First-principles data

HSE06 run on GaZn2Sc in P4/mmm, point defect Ge(Ga), 25% Ge-doped finished: density of states within about 0.4 eV of the Fermi level = 0.368 states/eV per atom
r2SCAN+rVV10 run on WSi5C5N in P1, far pair finished: density of states within about 0.4 eV of the Fermi level = 0.423 states/eV per atom